According to HSE06 + spin-orbit coupling, anti-Ruddlesden–Popper Ca4As2O (I4/mmm) has a undoped conductivity over relaxation time (900 K) of 4.1e-05 ×10¹⁸ per Ω m s.
At the r²SCAN level, hexagonal MoN (P6₃/mmc) (300 K) (remark: metallic, and in good metals electrons carry most of the heat; the lattice part leaves out scattering by electrons, so may be too high) shows an electronic thermal conductivity by Wiedemann Franz at 300 K of 39 W/(m K), a lattice thermal conductivity (a) of 27 W/(m K), a lattice thermal conductivity (b) of 27 W/(m K) and a lattice thermal conductivity (c) of 20 W/(m K). In experiments on MoN (phase not stated), the thermal conductivity is 16 W/(m K) (ceramic, 298 K, pressed and sintered).
According to r2SCAN+rVV10, monoclinic KLi₂(OH)₃ (P2₁/m) has a highest phonon frequency of 3746 cm-1, a highest longitudinal phonon frequency at gamma of 3746 cm-1, a mean phonon frequency of 791 cm-1, a Debye temperature of the mean phonon frequency of 1517 K, a widest phonon gap of 2395 cm-1 and a zero point energy of 147.1 meV/atom.
At the r²SCAN level, YMoN3 (C2/c) (at 300 K) shows a median speed (heat carriers along the worst direction) of 2.0 km/s and a median lifetime (heat carriers along the worst direction) of 11 ps.
At the r2SCAN + spin-orbit coupling level, electrons in the conduction band of trigonal CsK₂Sc(PO₄)₂ (P3̄m1) shows a Seebeck coefficient at 600 K (doping 1e+18 per cm³) of -673 μV/K, a Seebeck coefficient at 600 K (doping 1e+19 per cm³) of -475 μV/K, a Seebeck coefficient at 600 K (doping 1e+20 per cm³) of -284 μV/K and a Seebeck coefficient at 600 K (doping 1e+21 per cm³) of -139 μV/K.
At the HSE level, NaHgCl3 (Pnma) shows an electronic permittivity of 2.98, a refractive index of 1.73, a birefringence of 0.079, a reflectance below the gap of 0.071 and an electronic polarisability of 12.3 Å³ per formula unit.
According to r2SCAN+rVV10, beta-HfNBr (R3̄m) (600 K) has a frequency below which heat is carried (50%) of 77 cm-1 and a frequency below which heat is carried (90%) of 162 cm-1.
At the r²SCAN level, triclinic BaAlSi₅O₂N₇ (P1) (remark: signs depend on the cell's orientation) shows a second-harmonic coefficient (d32) of -0.82 pm/V, a second-harmonic coefficient (d12) of -0.73 pm/V, a second-harmonic coefficient (d13) of -0.69 pm/V and a second-harmonic coefficient (d14) of -0.05 pm/V.
According to r2SCAN + spin-orbit coupling, monoclinic NbAs₂ (C2/m) (remark: The undoped crystal's own electrons and holes change the coefficient by 10 μV/K or more up to 10²⁰ per cm³ at 300 K, up to 10²¹ at 600 K and up to 10²¹ at 900 K, and the second set's often at heavier doping and lower temperature too. Those values, of which some even have their sign reversed, hang on the overlap, and on giving electrons and holes the same relaxation time. r2SCAN can close a real gap. HSE06 gives these bands no gap) has a undoped conductivity over relaxation time (best conducting, 300 K) of 30 ×10¹⁸ per Ω m s, a undoped conductivity over relaxation time (best conducting, 600 K) of 39 ×10¹⁸ per Ω m s, a undoped conductivity over relaxation time (best conducting, 900 K) of 51 ×10¹⁸ per Ω m s, a undoped conductivity over relaxation time (second, 300 K) of 20 ×10¹⁸ per Ω m s, a undoped conductivity over relaxation time (second, 600 K) of 27 ×10¹⁸ per Ω m s and a undoped conductivity over relaxation time (second, 900 K) of 35 ×10¹⁸ per Ω m s.
At the r²SCAN level, CaGeO3 (C2/c) shows a formation energy of -2.52 eV/atom. As measured, CaGeO3 (triclinic, P-1) has a formation enthalpy of -1285.3 kJ/mol (298 K).
According to r²SCAN, triclinic K₃Cu₂HP₄O₁₄ (P1̄) (remark: has imaginary modes; without LO-TO splitting) has a highest zone-center phonon frequency of 1420 cm-1.
According to r2SCAN+rVV10, SiNF (Pmn21) has a highest phonon frequency of 1159 cm-1, a highest longitudinal phonon frequency at gamma of 1159 cm-1, a mean phonon frequency of 539 cm-1, a Debye temperature of the mean phonon frequency of 1034 K, a widest phonon gap of 82 cm-1 and a zero point energy of 100.2 meV/atom.
At the r2SCAN + spin-orbit coupling level, trigonal BaMg₂Sb₂ (P3̄m1) (remark: The undoped crystal's own electrons and holes change the coefficient by 10 μV/K or more up to 10¹⁸ per cm³ at 900 K, and the second set's often at heavier doping and lower temperature too. Those values hang on the gap, and on giving electrons and holes the same relaxation time. r2SCAN usually makes a gap too narrow. HSE06 gives these bands a gap of 1.14 eV) shows a undoped conductivity over relaxation time (600 K) of 0.00052 ×10¹⁸ per Ω m s and a undoped conductivity over relaxation time (900 K) of 0.024 ×10¹⁸ per Ω m s.
At the r2SCAN + spin-orbit coupling level, tetragonal Ba₅BiSbO₂ (P4/mmm) (remark: The undoped crystal's own electrons and holes change the coefficient by 10 μV/K or more up to 10¹⁸ per cm³ at 600 K and up to 10¹⁹ at 900 K, and the second set's often at heavier doping and lower temperature too. Those values, of which some even have their sign reversed, hang on the gap, and on giving electrons and holes the same relaxation time. r2SCAN usually makes a gap too narrow. HSE06 gives these bands a gap of 0.52 eV) shows a undoped conductivity over relaxation time (a, 300 K) of 0.0011 ×10¹⁸ per Ω m s, a undoped conductivity over relaxation time (a, 600 K) of 0.071 ×10¹⁸ per Ω m s, a undoped conductivity over relaxation time (a, 900 K) of 0.37 ×10¹⁸ per Ω m s, a undoped conductivity over relaxation time (c, 300 K) of 0.0018 ×10¹⁸ per Ω m s, a undoped conductivity over relaxation time (c, 600 K) of 0.13 ×10¹⁸ per Ω m s and a undoped conductivity over relaxation time (c, 900 K) of 0.76 ×10¹⁸ per Ω m s.
At the r²SCAN level, tetragonal Tb₂Ti₂O₅S₂ (I4/mmm) (300 K) shows a frequency below which heat is carried (50%) of 66 cm-1 and a frequency below which heat is carried (90%) of 314 cm-1.
According to r2SCAN + spin-orbit coupling, holes in full-Heusler Fe₂NbAl (Fm3̄m) (remark: The undoped crystal's own electrons and holes change the coefficient by 10 μV/K or more up to 10¹⁸ per cm³ at 600 K and up to 10²⁰ at 900 K, and the second set's often at heavier doping and lower temperature too. Those values hang on the gap, and on giving electrons and holes the same relaxation time) has a Seebeck coefficient at 600 K (doping 1e+18 per cm³) of 402 μV/K, a Seebeck coefficient at 600 K (doping 1e+19 per cm³) of 458 μV/K, a Seebeck coefficient at 600 K (doping 1e+20 per cm³) of 281 μV/K and a Seebeck coefficient at 600 K (doping 1e+21 per cm³) of 144 μV/K.